Computed values

Within HSE06+rVV10 on r2SCAN+rVV10 geometries, a single Ga atom on free-standing graphene with a six-atom hole (one ring) (remark: the same calculation in r2SCAN+rVV10 missed its lab check) is found to have an E_b at the lowest-energy site, relative to the free atom (positive = bound) of 5.54 eV and a ΔE at the most stable site, relative to an adatom on the defect-free sheet of -4.54 eV.
one Mn atom adsorbed on freestanding graphene with an SW defect was studied in RPBE on r2SCAN+rVV10 geometries (remark: the same calculation in r2SCAN+rVV10 missed its lab check), where its E_b at the lowest-energy site, relative to the free atom (positive = bound) equals 0.44 eV, its E_TS − E_free atom for penetration through the sheet equals 2.66 eV, its ΔE at the most stable site, relative to an adatom on the defect-free sheet equals -0.68 eV and its ΔE_TS for passing through the sheet (ref. adatom on pristine sheet) equals 2.43 eV.
one Cu atom on free-standing monolayer 1T-PtSe2 with one Pt vacancy was studied in r2SCAN+rVV10 (remark: this method missed its lab check; a much deeper state that heals the lattice may be missing; a lower state that displaces an atom of the sheet isn't counted), where its E_b at the lowest-energy site, relative to the free atom (positive = bound) equals 3.55 eV, its lowest-energy-site energy with respect to bulk copper equals 0.59 eV and its ΔE at the most stable site, relative to an adatom on the defect-free sheet equals -1.43 eV.
A pair of substitutional silicon atoms on the Cu sublattice of copper (Fm-3m) (108 atoms in the defect-free supercell) was studied in PBEsol on rescaled r2SCAN geometries (remark: the same calculation in r2SCAN missed its lab check on indium's pairs in Cu and Ag; may not be converged with the k-mesh), where its binding energy of the lowest-energy configuration found (positive = attractive) equals 0.004 eV.
one Fe atom on suspended single-layer 1H-WS2 with a vacancy cluster of one W plus its six nearest-neighbour S atoms was studied in rev-vdW-DF2 on r2SCAN+rVV10 geometries (remark: the same calculation in r2SCAN+rVV10 missed its lab check; the empty opening is metastable), where its E_b at the lowest-energy site, relative to the free atom (positive = bound) equals 6.27 eV and its ΔE at the most stable site, relative to an adatom on the defect-free sheet equals -4.32 eV.
one Ir atom on free-standing monolayer 1H-WS2 with a vacancy of one W and three of its S neighbours (cut from the upper face) was studied in RPBE on r2SCAN+rVV10 geometries (remark: the same calculation in r2SCAN+rVV10 missed its lab check), where its E_b at the lowest-energy site, relative to the free atom (positive = bound) equals 7.45 eV and its ΔE at the most stable site, relative to an adatom on the defect-free sheet equals -5.39 eV.
one Pd adatom on free-standing 1L 1H-MoS2 with one substitutional Nb (Nb_Mo) was studied in r2SCAN+rVV10 (remark: this method missed its lab check), where its E_b at the lowest-energy site, relative to the free atom (positive = bound) equals 3.04 eV, its E_TS − E_free atom for penetration through the sheet equals 2.09 eV, its lowest-energy-site energy with respect to bulk palladium equals 1.40 eV, its saddle-point energy for Pd permeation through the sheet, relative to bulk Pd equals 6.53 eV, its ΔE at the most stable site, relative to an adatom on the defect-free sheet equals -0.39 eV and its ΔE_TS for passing through the sheet (ref. adatom on pristine sheet) equals 4.74 eV.
Within rev-vdW-DF2 on r2SCAN+rVV10 geometries, one Ir atom on free-standing graphene with a six-atom hole (one ring) whose 6 rim atoms each carry one H (remark: the same calculation in r2SCAN+rVV10 missed its lab check; a lower state that displaces an atom of the sheet isn't counted) is found to have an E_b at the lowest-energy site, relative to the free atom (positive = bound) of 2.38 eV and a ΔE at the most stable site, relative to an adatom on the defect-free sheet of -0.88 eV.
Within RPBE on r2SCAN+rVV10 geometries, single Mn atom on freestanding 1H-phase WS2 monolayer with two S vacancies on opposite faces at nearest sites (remark: the same calculation in r2SCAN+rVV10 missed its lab check) is found to have an E_b at the lowest-energy site, relative to the free atom (positive = bound) of 2.28 eV, an E_TS − E_free atom for penetration through the sheet of 1.63 eV, a ΔE at the most stable site, relative to an adatom on the defect-free sheet of -2.33 eV and a ΔE_TS for passing through the sheet (ref. adatom on pristine sheet) of 1.58 eV.
Within RPBE on r2SCAN+rVV10 geometries, Sn adatom on free-standing 1L 1H-WS2 with one V_W point defect (remark: the same calculation in r2SCAN+rVV10 missed its lab check) is found to have an E_b at the lowest-energy site, relative to the free atom (positive = bound) of 3.56 eV, an E_TS − E_free atom for penetration through the sheet of -1.79 eV, a ΔE at the most stable site, relative to an adatom on the defect-free sheet of -3.09 eV and a ΔE_TS for passing through the sheet (ref. adatom on pristine sheet) of -1.32 eV.
1T-PtS2 monolayer, free-standing, with adjacent upper-face and lower-face S vacancies at minimum separation and one Cr atom was studied in RPBE on r2SCAN+rVV10 geometries (remark: the same calculation in r2SCAN+rVV10 missed its lab check; the empty opening is metastable; a lower state that displaces an atom of the sheet isn't counted), where its E_b at the lowest-energy site, relative to the free atom (positive = bound) equals 3.12 eV and its ΔE at the most stable site, relative to an adatom on the defect-free sheet equals -1.78 eV.
A pair of N atoms occupying interstitial sites in ruthenium (P6_3/mmc) (96-site cell, pair separation 4.31 Å, no common host neighbours, 6 Ru neighbours per N) was studied in RPBE on rescaled r2SCAN geometries (remark: not checked against measurements; may not be converged with the k-mesh), where its binding energy (positive for attraction) equals 0.026 eV.
Within RPBE on rescaled r2SCAN geometries, the Cu-In pair (Cu on Ag's site and In on Ag's site) in Ag (Fm-3m) (108-site supercell) (remark: the same calculation in r2SCAN missed its lab check on indium's pairs in Cu and Ag) is found to have a binding energy of the lowest-energy configuration found (positive = attractive) of 0.021 eV.
one Nb atom on free-standing monolayer 1H-WS2 with a vacancy of one W and three of its S neighbours (cut from the upper face) was studied in RPBE on r2SCAN+rVV10 geometries (remark: the same calculation in r2SCAN+rVV10 missed its lab check), where its E_b at the lowest-energy site, relative to the free atom (positive = bound) equals 8.33 eV, its E_TS − E_free atom for penetration through the sheet equals -7.48 eV, its ΔE at the most stable site, relative to an adatom on the defect-free sheet equals -6.73 eV and its ΔE_TS for passing through the sheet (ref. adatom on pristine sheet) equals -5.88 eV.
Within HSE06+rVV10 on r2SCAN+rVV10 geometries, 1T-PtSe2 monolayer, free-standing, with adjacent upper-face and lower-face Se vacancies at minimum separation and one Mn atom (remark: the same calculation in r2SCAN+rVV10 missed its lab check; a lower state that displaces an atom of the sheet isn't counted) is found to have an E_b at the lowest-energy site, relative to the free atom (positive = bound) of 3.96 eV and a ΔE at the most stable site, relative to an adatom on the defect-free sheet of -2.21 eV.
Within r2SCAN+rVV10, Pb single atom + 21.8° 5/7 tilt GB (B-B bonds) in free-standing h-BN monolayer (remark: this method missed its lab check) is found to have an E_b at the lowest-energy site, relative to the free atom (positive = bound) of 0.67 eV, an E_TS − E_free atom for penetration through the sheet of 6.71 eV, a lowest-energy-site energy with respect to bulk lead of 2.43 eV, a saddle-point energy for Pb permeation through the sheet, relative to bulk Pb of 9.81 eV, a ΔE at the most stable site, relative to an adatom on the defect-free sheet of -0.14 eV and a ΔE_TS for passing through the sheet (ref. adatom on pristine sheet) of 7.23 eV.
one Au atom on free-standing monolayer 1H-MoS2 with a 21.8° tilt boundary of pentagons and heptagons, with Mo-Mo bonds was studied in HSE06+rVV10 on r2SCAN+rVV10 geometries (remark: the same calculation in r2SCAN+rVV10 missed its lab check), where its E_b at the lowest-energy site, relative to the free atom (positive = bound) equals 2.56 eV, its E_TS − E_free atom for penetration through the sheet equals -0.68 eV, its ΔE at the most stable site, relative to an adatom on the defect-free sheet equals -1.76 eV and its ΔE_TS for passing through the sheet (ref. adatom on pristine sheet) equals 0.12 eV.
The defect pair of interstitial nitrogen and off-center fluorine substituting for aluminum in aluminum (Fm-3m) (108-site supercell, pair separation 2.69 Å, 1 common host neighbor, F coordinated by 3 Al and N by 4 Al) was studied in RPBE on rescaled r2SCAN geometries (remark: not checked against measurements; takes r2SCAN's k-mesh correction, which is too large for this functional; may include binding to the vacancy beside F; the interaction reaches far, so further shells and periodic images may matter), where its binding energy (positive for attraction) equals 0.334 eV.
one Br atom on free-standing monolayer h-BN with a four-atom hole (one N and its three neighbours) whose 6 rim atoms are replaced by O was studied in RPBE-D3(0) on r2SCAN+rVV10 geometries (remark: barely checked against measurements; a site away from the opening is lower), where its E_b (most stable site, vs. free atom, positive when bound) equals 0.28 eV, its energy relative to ½ Br2 (at its deepest site) equals 0.84 eV and its energy relative to an adatom on the pristine sheet (at its deepest site) equals 0.20 eV.
Within r2SCAN+rVV10 on rev-vdW-DF2 geometries, one Zn atom on free-standing monolayer 1H-TaS2 with two S vacancies, one in each face and as close as they can be (remark: this method missed its lab check; noisy, as this method makes the sheet falsely magnetic) is found to have an E_b at the lowest-energy site, relative to the free atom (positive = bound) of 1.75 eV, an E_TS − E_free atom for penetration through the sheet of -0.49 eV, a ΔE at the most stable site, relative to an adatom on the defect-free sheet of -0.83 eV and a ΔE_TS for passing through the sheet (ref. adatom on pristine sheet) of 0.43 eV.
Within rev-vdW-DF2 on r2SCAN+rVV10 geometries, 1T-SnS2 monolayer, free-standing, with adjacent upper-face and lower-face S vacancies at minimum separation and one Ru atom (remark: the same calculation in r2SCAN+rVV10 missed its lab check) is found to have an E_b at the lowest-energy site, relative to the free atom (positive = bound) of 6.47 eV, an E_TS − E_free atom for penetration through the sheet of -5.02 eV, a ΔE at the most stable site, relative to an adatom on the defect-free sheet of -0.89 eV and a ΔE_TS for passing through the sheet (ref. adatom on pristine sheet) of 0.56 eV.
Sn single atom on a free-standing 1H-TaS2 monolayer with a single O-for-S substitution in the top S layer was studied in rev-vdW-DF2 (remark: the same calculation in r2SCAN+rVV10 missed its lab check), where its E_b at the lowest-energy site, relative to the free atom (positive = bound) equals 3.91 eV, its E_TS − E_free atom for penetration through the sheet equals 1.62 eV, its lowest-energy-site energy with respect to bulk tin equals -0.62 eV, its saddle-point energy for Sn permeation through the sheet, relative to bulk Sn equals 4.91 eV, its ΔE at the most stable site, relative to an adatom on the defect-free sheet equals -0.03 eV and its ΔE_TS for passing through the sheet (ref. adatom on pristine sheet) equals 5.50 eV.
Within HSE06+rVV10 on r2SCAN+rVV10 geometries, one Rh adatom on free-standing 1L 1H-MoS2 with one substitutional Nb (Nb_Mo) (remark: the same calculation in r2SCAN+rVV10 missed its lab check) is found to have an E_b at the lowest-energy site, relative to the free atom (positive = bound) of 3.77 eV, an E_TS − E_free atom for penetration through the sheet of 0.23 eV, a ΔE at the most stable site, relative to an adatom on the defect-free sheet of -1.13 eV and a ΔE_TS for passing through the sheet (ref. adatom on pristine sheet) of 2.88 eV.
single Ga atom on freestanding 1H-phase WS2 monolayer with two S vacancies on opposite faces at nearest sites was studied in RPBE on r2SCAN+rVV10 geometries (remark: the same calculation in r2SCAN+rVV10 missed its lab check), where its E_b at the lowest-energy site, relative to the free atom (positive = bound) equals 1.55 eV, its E_TS − E_free atom for penetration through the sheet equals 2.59 eV, its ΔE at the most stable site, relative to an adatom on the defect-free sheet equals -1.25 eV and its ΔE_TS for passing through the sheet (ref. adatom on pristine sheet) equals 2.89 eV.
Within RPBE on r2SCAN+rVV10 geometries, lone Al atom on a substrate-free pristine 1H-WS2 single layer (remark: the same calculation in r2SCAN+rVV10 missed its lab check) is found to have an E_b at the lowest-energy site, relative to the free atom (positive = bound) of 0.51 eV and an E_TS − E_free atom for penetration through the sheet of 4.09 eV.
Within r2SCAN+rVV10, one Hf adatom on free-standing graphene with a H-saturated four-atom hole (one C and its three neighbours removed), one H per each of 6 edge atoms (remark: this method missed its lab check; a lower state that displaces an atom of the sheet isn't counted) is found to have an E_b at the lowest-energy site, relative to the free atom (positive = bound) of 3.48 eV, a lowest-energy-site energy with respect to bulk hafnium of 3.21 eV and a ΔE at the most stable site, relative to an adatom on the defect-free sheet of -1.84 eV.
Within rev-vdW-DF2 on r2SCAN+rVV10 geometries, single Co atom on freestanding monolayer h-BN with one B vacancy (remark: the same calculation in r2SCAN+rVV10 missed its lab check) is found to have an E_b at the lowest-energy site, relative to the free atom (positive = bound) of 8.97 eV, an E_TS − E_free atom for penetration through the sheet of -7.74 eV, a ΔE at the most stable site, relative to an adatom on the defect-free sheet of -8.41 eV and a ΔE_TS for passing through the sheet (ref. adatom on pristine sheet) of -7.19 eV.
Within r2SCAN+rVV10, Ca adatom on free-standing single-layer hexagonal BN with a four-atom vacancy (one N plus its three nearest neighbours) and 6 O-substituted rim atoms (remark: this method missed its lab check) is found to have an E_b at the lowest-energy site, relative to the free atom (positive = bound) of 1.46 eV, a lowest-energy-site energy with respect to bulk calcium of 0.77 eV and a ΔE at the most stable site, relative to an adatom on the defect-free sheet of -1.27 eV.
Within rev-vdW-DF2 on r2SCAN+rVV10 geometries, lone Sn atom on a substrate-free pristine 1T-ZrS2 single layer (remark: the same calculation in r2SCAN+rVV10 missed its lab check; may not be converged) is found to have an E_b at the lowest-energy site, relative to the free atom (positive = bound) of 2.68 eV and an E_TS − E_free atom for penetration through the sheet of 1.24 eV.
Within r2SCAN+rVV10, Al single atom on a free-standing 1H-WSe2 monolayer with a single O-for-Se substitution in the top Se layer (remark: this method missed its lab check) is found to have an E_b at the lowest-energy site, relative to the free atom (positive = bound) of 1.80 eV, an E_TS − E_free atom for penetration through the sheet of 1.29 eV, a lowest-energy-site energy with respect to bulk aluminum of 1.94 eV, a saddle-point energy for Al permeation through the sheet, relative to bulk Al of 5.02 eV, a ΔE at the most stable site, relative to an adatom on the defect-free sheet of -0.84 eV and a ΔE_TS for passing through the sheet (ref. adatom on pristine sheet) of 2.24 eV.
Within rev-vdW-DF2 on r2SCAN+rVV10 geometries, one Au atom on free-standing pristine graphene (remark: the same calculation in r2SCAN+rVV10 missed its lab check) is found to have an E_b at the lowest-energy site, relative to the free atom (positive = bound) of 0.37 eV and an E_TS − E_free atom for penetration through the sheet of 9.69 eV.
Within HSE06+rVV10 on r2SCAN+rVV10 geometries, one Cu atom on free-standing monolayer 1T-TiS2 with one S vacancy in the upper face (remark: the same calculation in r2SCAN+rVV10 missed its lab check) is found to have an E_b at the lowest-energy site, relative to the free atom (positive = bound) of 2.87 eV, an E_TS − E_free atom for penetration through the sheet of -1.53 eV, a ΔE at the most stable site, relative to an adatom on the defect-free sheet of -0.04 eV and a ΔE_TS for passing through the sheet (ref. adatom on pristine sheet) of 1.31 eV.